Calculated properties

beta-gallium(III) oxide, Pd at the Ga position, 6-coordinate Ga site, mean Ga–O bond length 2.00 Å, spin-only moments 1 μB (charge 0) and 2 μB (charge -1) by HISS + one-dimensional multiphonon theory with HSE06 coupling (remark: such values missed their lab check badly, and real capture can be far faster) -> direct multiphonon electron capture cross-section at 300 K, charge state 0 6.2e-16 cm²
aqueous-phase hydrolysis of the In-P linkage by H₃O⁺ in the In(OH)₂(H₂O)-PH₂ cluster representing InP, microsolvated by 6 additional H2O, c(etchant) = 1 mol/L, bond hydrolysis by PBE0-D3(BJ)/SMD//B3LYP-D4 (remark: this method missed its lab check; the change with temperature is unreliable; the metal has fewer neighbors than in many solids, so may react far more easily than its film; the metal may hold too few waters; ωB97M-V's barriers on metals are below measured ones) -> log10(k_Eyring/s⁻¹) per bond at 80 °C with 1 mol/L etchant 2.8, log10(k_Eyring/s⁻¹) per bond at 160 °C with 1 mol/L etchant 4.5
4H-SiC(0001̄) surface with each topmost C atom terminated by one H atom, etch step (*Si)3CH + NF2(g) → (*Si)3C• + NHF2(g) (NF2• taking H), 0.98 nm² slab model by HSE06-D3(BJ)//r²SCAN+rVV10 (remark: not checked against measurements; its electronic state is in doubt; on the hexagonally stacked one of this polytype's two terraces) -> adsorption energy ΔE_ads of the unreacted species (more negative = more strongly bound) -0.13 eV
luzonite Ga₀.₇₅Al₀.₂₅As (P4̄3m), Au at the Ga position, ordered alloy, under the most favorable growth conditions for the defect, Δμ_Au = 0 eV and Δμ_Ga = -0.83 eV relative to the elemental phases by r²SCAN with HSE06 band edges (remark: a lower state may be missing; not checked against measurements) -> energy of formation for net charge +1 with the electron chemical potential at the VBM 1.87 eV
magnesium aluminate spinel (Fd3̄m), Ce at the Al position, growth conditions Δμ_Ce = 0 eV and Δμ_Al = 0 eV, measured from the elemental solids or gases by r²SCAN with HSE06 band edges (remark: not converged with the cell's size; the defect may not keep this charge in a larger cell; not checked against measurements) -> energy of formation for net charge -2 with the electron chemical potential at the VBM 17.61 eV
hafnon (hafnium silicate), N at the O position, M_tot = 0 μ_B at q = +5, M_tot = 1 μ_B at q = +4, metastable state at q = +4 by HSE (remark: it has rearranged away from the named sites; the same atoms are lower as another defect; an unsure charge correction) -> (5+/4+) CTL above the VBM 2.08 eV, (5+/4+) CTL below the CBM 5.16 eV
p(2×2)-O on Ru(0001) at a quarter monolayer in hcp hollows, band of the antisymmetric Hf-N stretch of N bonded to two C and Hf (mixed with the skeletal bend at N bonded to two C and Hf; rock of CH3 bonded to N; one mode per cell) at the reacting site after the step Hf(NMe2)4 → Hf(NMe2)3* + NMe2*, A_cell = 1.0 nm² by r²SCAN+rVV10 (remark: such values missed their lab check in r2SCAN+rVV10; the product may have lower forms) -> harmonic vibrational wavenumber ν̃ 529 cm^-1, harmonic frequency of the deuterated isotopologue (D replacing H) 456 cm^-1
a-GaZnO (Ga:Zn = 5:1), O atom (bonded to 3 Ga and 1 Zn; 3.45 Å from the defect) at interstitial H (charge +1; as a hydroxyl; nearest metals Ga at 2.4 Å, Zn at 2.5 Å, Zn at 2.5 Å, Ga at 2.6 Å and Ga at 2.8 Å) by LAK on r²SCAN geometries (remark: such values missed their lab check; a learned potential made the glass) -> ¹⁷O quadrupole coupling C_Q (eQV_zz/h) -2.66 MHz
Mo3Al (Pm-3n), P migration by the interstitial mechanism, under 1 bar each of PH3 and H2, as if the solution stayed dilute and no compound formed by r²SCAN + harmonic transition-state theory (remark: not checked against measurements) -> common logarithm of the permeability coefficient in atoms per metre per second at 100 °C -37.9, common logarithm of the permeability coefficient in atoms per metre per second at 400 °C -10.7, common logarithm of the permeability coefficient in atoms per metre per second at 800 °C 2.0
hydroxyl-covered m-ZrO₂(1̄11) bearing 4.5 bridging OH/nm², ordered monolayer of the silanetriol C4H12O3Si (O-H* + R-Si(OH)3 → O-Si(OH)2R* + H2O, R = butyl), 2-molecule cell, 4.51 molecules/nm² by rev-vdW-DF2 (remark: this kind of calculation missed its lab check; such changes were mostly too negative; the silanes aren't cross-linked; includes a rearrangement of the surface) -> Φ_coated − Φ_uncoated (step in E_vac at zero band bending) -0.05 eV
the gas-phase protolysis Al(CH3)(OH)2 + H2O → Al(OH)3 + CH4 by CCSD(T)//ωB97X-D3(BJ) (remark: the same calculation in ωB97M-V missed its lab check on activation energies) -> 298 K activation enthalpy for the singlet channel measured from the separated-reactant asymptote 0.7 kJ/mol
In-Ga-Zn oxide (amorphous, 5:1:6 metal atomic ratio), Zn atom (bonded to 4 O and 1 H; to 4 O without the defect; 2.07 Å from the defect) at an O vacancy holding one H (charge -1; as H on metal; the missing O was bonded to 4 Zn; nearest metals Zn at 1.8 Å, Zn at 1.9 Å, Zn at 2.1 Å, Zn at 2.1 Å and Ga at 3.5 Å) by r²SCAN (remark: such values missed their lab check; a learned potential made the glass; it may ionize in a larger cell; metals trap two of the electrons, and in HSE06 such forms are almost never as stable as charge +1) -> ⁶⁷Zn quadrupolar coupling constant C_Q 22.0 MHz, quadrupolar asymmetry 0.57
In-Ga-Zn oxide (amorphous, 2:1:1 metal atomic ratio), O atom (neighbours Ga at 1.98 Å (which has 3 O), In at 2.17 Å (5 O), Zn at 2.17 Å (3 O), In at 2.21 Å (6 O); 2.8 Å from the defect) at an O vacancy with one H 3.4 Å away (charge 0; as H on metal; the missing O was bonded to 3 In and 1 Zn; the metals nearest to the vacant site are Ga at 1.7 Å, In at 1.8 Å, In at 2.3 Å, Zn at 2.9 Å and In at 3.6 Å) by r²SCAN (remark: not checked against measurements; a learned potential made the glass; this form is never the stable one in HSE06) -> isotropic hyperfine interaction constant of the ¹⁷O nucleus -76.0 MHz, smallest-magnitude principal component of the oxygen-17 hyperfine interaction -65.0 MHz, principal ¹⁷O hyperfine coupling constant of intermediate magnitude -65.0 MHz, principal ¹⁷O hyperfine coupling constant of largest magnitude -99.0 MHz
the reaction cyclo[CH(CH2CH3)CH2CH2CH2CH2]* → cyclo[C(CH2CH3)CH2CH2CH2CH2]* + H* on Co/Si-terminated CoSi2(110) by RPBE//rev-vdW-DF2 (remark: the reactant is unbound in this method, so this means little) -> activation barrier relative to the adsorbed reactant 1.43 eV
the reaction CH3OH* → CH3* + OH* on Mo(321) precovered with 6.3 Br per nm², 1.11 nm² cell by rev-vdW-DF2 (remark: this method missed its lab check on clean surfaces' barriers; a structure isn't fully relaxed; the layer rearranges into a higher form than its reference, and a lower one may exist; a lower path, on which other bonds change too, may exist) -> activation barrier relative to the adsorbed reactant 1.04 eV, reverse activation barrier from the separately adsorbed products 2.49 eV, transition-state destabilisation relative to the clean surface, both energies referenced to the gas (positive = less stable) 0.52 eV
niobium trialuminide (I4/mmm), vacancy-assisted Y migration, Al-substitutional, in a pair with V_Al, rich limits at Δμ_i = 0 or zero vacancy formation energy, whichever is reached first, without other compounds by RPBE on r²SCAN geometries (remark: the same calculation in r2SCAN missed its lab check; diffusion in real samples may be far faster) -> diffusion activation energy at the equilibrium vacancy concentration under Nb-rich conditions 2.79 eV, diffusion activation energy at the equilibrium vacancy concentration under Al-rich conditions 3.35 eV
reactant complex of the gas-phase abstraction Ni(Me-amd)2 + H → Ni(CH3NC(CH3)NCH2)(Me-amd) + H2, doublet; Me-amd: N,N'-dimethylacetamidinate by ωB97X-D3(BJ) -> carbon–hydrogen distance for the bond that the reaction cleaves 1.10 Å, MBO(C–H) for the bond broken during the reaction 0.97, interatomic distance for the H-H bond made in the reaction 2.94 Å, Mayer bond index for the H-H bond formed by the reaction 0.00
interstitial Si near the interface of Si4O5N2 on Si(001), 1.2 Å into the Si from interface 1, bonded to 1 N + 1 O + 1 Si at charge +2, bonded to 1 N + 3 Si at charge 0 by HSE (remark: one site in one model; this method missed its lab check; includes rebonding) -> ΔQ between the relaxed geometries of charge states +2 and 0 13.1 amu^½ Å
stibnite antimony sulfide, Au at the Sb position, substitutional on Wyckoff letter c (multiplicity 4), sulfur coordination number 6, mean neighbour distance 2.84 Å by DD-RSH-CAM (remark: a charge may not be stable) -> emission FWHM at 300 K for electron capture in charge state -1 0.43 eV
reaction TiCpCl3(g) + 4/3 NH3(g) → TiN(s) + CpH(g) + 1/6 N2(g) + 3 HCl(g) by r²SCAN+rVV10//rev-vdW-DF2 (remark: this method missed its lab check, putting depositions too far uphill) -> reaction energy (electronic) 2.45 eV, free energy of reaction, ΔG_r, at 200 °C and a partial pressure of 1 bar for each gas 1.01 eV, free energy of reaction, ΔG_r, at 300 °C and a partial pressure of 1 bar for each gas 0.78 eV, free energy of reaction, ΔG_r, at 400 °C and a partial pressure of 1 bar for each gas 0.56 eV
dissociation step SiI₃CH₃(a) → CH₃(a) + SiI₃(a) on the Si-terminated (101̄1) slab of hexagonal MoSi₂ by RPBE//rev-vdW-DF2 -> transition-state energy referenced to the vapour-phase reactant 1.85 eV
the reaction AlH(N(CH3)3)* → Al(N(CH3)3)* + H* on Al-terminated NiAl(100) by RPBE//rev-vdW-DF2 (remark: this method puts whole depositions too far uphill) -> reaction energy with each species adsorbed separately -0.45 eV
fluorinated monoclinic HfO2(-111), with 18.3 F per nm², O atom (bonded to H and C; donating an H bond to F) of intact adsorbed CF3COOH, coverage 0.76 per nm² by HSE06 ΔSCF on r²SCAN+rVV10 geometries (remark: not checked against measurements; the surface is metastable, as it has a lower form; a bond of the surface opens) -> O 1s core-level shift with respect to the O atom bound to H and C in gaseous CF₃COOH -0.28 eV
amorphous In-Zn oxide (In:Zn = 1:5), O atom (bonded to 1 In and 3 Zn; 2.97 Å from the defect) at an O vacancy holding one H (charge +1; as H on metal; the missing O was bonded to 2 In and 2 Zn; nearest metals Zn at 2.0 Å, Zn at 2.0 Å, In at 2.2 Å, In at 2.9 Å and Zn at 3.2 Å) by r²SCAN (remark: such values missed their lab check; a learned potential made the glass) -> ¹⁷O quadrupole coupling C_Q (eQV_zz/h) -3.29 MHz, quadrupolar asymmetry 0.74
gaseous SrH2, name: strontium dihydride by binary-encounter-Bethe (BEB) theory on G0W0 levels//ωB97X-D3(BJ) (remark: not checked against measurements) -> electron-impact ionization rate constant (Maxwellian EEDF, T_e = 2 eV) 1.5e-15 m³/s, electron-impact ionization rate constant (Maxwellian EEDF, T_e = 3 eV) 7.4e-15 m³/s, electron-impact ionization rate constant (Maxwellian EEDF, T_e = 5 eV) 2.9e-14 m³/s, electron-impact ionization rate constant (Maxwellian EEDF, T_e = 10 eV) 9e-14 m³/s
α-cristobalite SiO2(101) with 4.9 single silanols per nm², band of the bend of OH bonded to Si (one mode per cell) at the reacting site after the step O-SiMe3* + InMe3 → O-InMe2* + SiMe4 (earlier: SiMe3(NMe2) binds at O-H and loses NMe2 as HNMe2), 1.6 nm² cell by GGA-PBEsol (remark: not checked against measurements; another conformer than in r2SCAN+rVV10; the product may have lower forms; rough, from few k-points) -> in-plane IR intensity per cell (x + y) 17 km/mol
ordered In₀.₂₅Al₀.₇₅P (P4̄3m), Pd at the Al position, ordered alloy, chemical potentials referenced to the elemental phases by rev-vdW-DF2 with HSE06 band edges (remark: not checked against measurements) -> formation energy for E_F in the middle of the band gap 2.55 eV, equilibrium charge state for a mid-gap Fermi level 0.00 e
gallium nitride (P6₃mc), decohesion at a (101̄0) layer of yttrium atoms substituting for gallium, wurtzite phase, Y areal density 1.51 nm⁻², i.e. 1 per 4 in-plane primitive cells, no net charge, cleavage between atomic layers separated by 1.84 Å, mixed Ga/N termination on each side by r²SCAN (remark: not checked against measurements) -> rigid ΔW_sep per Y atom (doped minus pure crystal) -0.96 eV, ideal cleavage strength (rigid separation) 34.9 GPa, relative shift of the maximum traction from the pure-crystal value -6.7 %
C-substituted BAs (F-43m, As-site dopant fraction 3.12%, dopant concentration 1.1×10²¹ cm⁻³), periodic neutral impurities, r2SCAN lattice of the undoped host, spin-orbit coupling neglected by TASK on r²SCAN geometries (remark: not checked against measurements) -> root-mean-square matrix element for hole scattering by dopants, multiplied by the cell volume, at wavevector transfer 0.66 Å⁻¹ and 0.48 eV from the band edge 40 eV Å³
ordered Hf₀.₅Zr₀.₅O₂ (Pc), complex of a H interstitial and W at the Hf position, polar orthorhombic phase, Hf and Zr in alternate (001) planes, charge -1, spin 1, about C1 symmetry, nucleus: W with 1 H at 1.70 Å and 6 O at 2.05 to 2.20 Å, part of the defect and with the most spin by DD-PBE0 on HSE06 geometries (remark: transition-metal guests' couplings missed their lab check; much of the isotropic part may be the PAW potential's error; the PAW potential made test molecules' isotropic parts too large; the orbital term is left out, and may be large; the isotropic part lacks core polarization) -> tungsten-183 isotropic HFCC -171 MHz
single W adatom at a close-packed step of Ir(100) by r²SCAN+rVV10 (remark: this method missed its lab check on metal adatoms; one such structure, met by chance) -> E_ad from the free atom, after surface incorporation or rearrangement -8.528 eV
clean anatase TiO₂(101), surface Ti atom (bonded to 5 O, and to F of the adsorbate; 0.7 Å below the adsorbate-free surface's top heavy atom; one of 2 alike) beside intact adsorbed SiF4, θ = 0.86 nm⁻² by r²SCAN+rVV10 (remark: at best metastable, as a reacted form is lower) -> shortest Ti-O bond distance 1.82 Å, longest Ti–O bond length 2.11 Å, bond length between surface Ti and adsorbate F 2.10 Å